HfZr2TiO8 [P-42m]; PBEsol (remark: doubtful); conduction-band effective mass: 2.09 m0
Sc₂In₂AlN₅ [R3m, no. 160]; PBEsol; conduction-band effective mass: 0.40 m0
KLaZr₂O₆ [P4/mmm, no. 123]; PBE; conduction-band effective mass: 0.61 m0
cubic cesium calcium bromide; PBEsol; conduction-band effective mass: 0.33 m0
ScBN2 [P3m1]; r²SCAN (remark: doubtful); conduction-band effective mass: 1.57 m0
alpha-lead(II) oxide, +2.25% biaxial (001) strain at constant perpendicular cell length; LDA; conduction-band effective mass: 0.30 m0
PbAl2HfO6 [I-42m]; mBJ; conduction-band effective mass: 1.12 m0
YGaAlN₃ [Cm, no. 8]; PBE; conduction-band effective mass: 0.69 m0
Suzuki phase Li₆MgF₈, +2% equibiaxial strain in (110); PBEsol+D3(BJ); conduction-band effective mass: 0.73 m0
MgZnO₂ [Pmn2₁, no. 31], under uniaxial strain of +3% in the [010] direction, other dimensions fixed; PBE+D3(BJ); conduction-band effective mass: 0.28 m0
glaserite-type K3NaSe2O8 [P-3m1], -1.5% uniaxial strain along [1-100]; PBEsol; conduction-band effective mass: 0.55 m0
Ba2ZrHfO6 [P4/mmm]; WC; conduction-band effective mass: 0.48 m0
GeSiO₄ [P2₁/c, no. 14], uniaxially strained by -1% along [001]; GLLB-SC; conduction-band effective mass: 0.39 m0
Be₂InN₂Cl [P6̄m2, no. 187]; mBJ; conduction-band effective mass: 0.38 m0
Sc₃GaO₆ [R3, no. 146], +3% equibiaxial strain in (112̄0); r²SCAN; conduction-band effective mass: 1.73 m0
sodium chromite [C2/m, no. 12], -3% equibiaxial strain in (001); PBEsol (remark: doubtful); conduction-band effective mass: 1.66 m0
GaBNP [P6̄m2, no. 187], +1% biaxial (0001) strain at constant perpendicular cell length; r²SCAN+rVV10; conduction-band effective mass: 0.26 m0
bismuth selenoiodide [Pnma, no. 62], under uniaxial strain of +1.6% in the [010] direction, other dimensions fixed; PBE+D3(BJ); conduction-band effective mass: 0.27 m0
Cs₄As₃Cl₃ [Cm, no. 8]; PBEsol; conduction-band effective mass: 2.77 m0
CdZn₂Ga₂O₆ [R3m, no. 160], lattice fixed to that of CdZn₂In₂O₆; r²SCAN; conduction-band effective mass: 0.13 m0
Sn₃PtSe₈ [C2/m, no. 12], +1% equibiaxial strain in (001); rev-vdW-DF2; conduction-band effective mass: 0.36 m0
Al₄SeS₃ [P3m1, no. 156]; PBE+D3(BJ); conduction-band effective mass: 0.51 m0
AlB₅N₆ [P6̄2m, no. 189], under uniaxial strain of +3% in the [11̄00] direction, other dimensions fixed; r²SCAN (remark: doubtful); conduction-band effective mass: 0.75 m0
CaSrSn₂O₆ [Fm3̄m, no. 225]; PBE; conduction-band effective mass: 0.20 m0